rVV10 run on C3H5ClN2Se (space group P2_1/c, No. 14) finished: E_form = -0.15 eV/atom